Computed values

We ran RPBE//rev-vdW-DF2 on the reaction Co(EtCp)* → Co(cyclo[C(CHCH3)CHCHCHCH])* + H* on Si-terminated CoSi2(111) and found that its activation barrier from the adsorbed reactant is 1.16 eV. When the reaction Ru(OH)* → Ru* + OH* on Ru(0001) is calculated with rev-vdW-DF2 (remark: this method missed its lab check), the activation barrier from the adsorbed reactant is 0.83 eV. When the reaction Ni(Me-amd)* → Ni* + Me-amd* on Al/Ni-terminated NiAl(110) precovered with 4.3 CN per nm² (0.94 nm² cell, Me-amd: N,N'-dimethylacetamidinate) is calculated with optB88-vdW//rev-vdW-DF2 (remark: the same calculation in rev-vdW-DF2 missed its lab check on clean surfaces' barriers; the surface itself rearranges; the saddle has no imaginary mode on a rigid slab; the layer rearranges into a higher form than its reference, and a lower one may exist; the search may have missed a lower arrangement of the layer), the activation barrier from the adsorbed reactant is 0.20 eV. We ran rev-vdW-DF2 on *MoO2Br2 → *MoO2Br + *Br on Mo(110) predosed with zinc to 14.3 atoms nm⁻² (surface cell area 1.12 nm²) (remark: this method missed its lab check on clean surfaces' barriers; the barrier may be far too high, as the path may not begin at the reactant's lowest pose; DFT didn't follow the whole path) and found that its activation barrier from the adsorbed reactant is 0.50 eV and its energy of the transition state relative to the gas-phase reactant is -0.83 eV.